Computed values

## ordered Zn$_{0.5}$Hg$_{0.5}$O (space group C2/c, no. 15), -4.5% biaxial strain in (001), no Poisson relaxation
GGA-PBEsol results
remark: doubtful
static ε$_r$: 14.0

## AlSc$_4$CuTe$_8$ (space group P$\bar{4}$2m, no. 111), using the CuIn$_4$AlTe$_8$ cell parameters
HSE results
calculated band-gap energy: 1.75 eV

## antifluorite K$_2$Te, under uniaxial strain of +4.5% in the [001] direction
r²SCAN results
softest optical mode frequency at q = 0 (negative if unstable): 101.1 cm⁻¹

## AgPdHf$_2$ (space group P4/mmm, no. 123)
GGA-PBEsol results
theoretical density: 12.91 g cm⁻³
mean NN distance: 2.857 Å
lattice constant a: 3.269 Å
c-axis lattice parameter: 6.879 Å
average distance from the Hf site to its 14 nearest neighbors: 3.072 Å

## ordered BCl$_{1.5}$I$_{1.5}$ (space group P$\bar{6}$, no. 174), pressurized to 0.5 GPa
r²SCAN+D3(BJ) results
volume: 32.8 Å^3/atom

## SnPd (space group P6$_3$/mmc, no. 194), using the AuSn cell parameters
DFT-LDA results
remark: without LO-TO splitting
highest optical phonon frequency at Γ: 192 cm⁻¹

## La2AgCu (space group P4/mmm)
GGA-PBEsol results
B$_0$: 58 GPa

## GaKH$_2$ (space group Cmcm, no. 63)
HSE results
calculated lowest direct bandgap: 1.927 eV